DFT results

| crystal | system | method | remark | lowest segregation energy, referenced to a substitutional site in bulk Mo (negative values favour segregation) [eV] |
|---|---|---|---|---|
| Al at the coincidence interface of Mo(110) with two sheets of graphene | one solute atom per 1.12 nm², matched at 16:22 surface cells, rotated by 6.2°, graphene strained by -0.1% and -2.6% | RPBE+D4 | not checked against measurements; an idealized interface, with no sites tried inside the graphene; its dispersion energy is unsure; its electronic state is unsure | -0.58 |
| Ni at the Σ13 (431)[1̄11] STGB in bcc Mo | one solute atom per 1.01 nm² | DFT (PBEsol) | the same calculation in r2SCAN missed its lab check | -1.00 |
| Bi at the coincidence interface of Mo(110) with TiN(001) | one solute atom per 0.84 nm², matched at 12:10 surface cells, rotated by 26.2°, TiN strained by -1.9% and -4.1% | r2SCAN meta-GGA | not checked against measurements; an idealized interface, with no sites tried inside the TiN | -1.21 |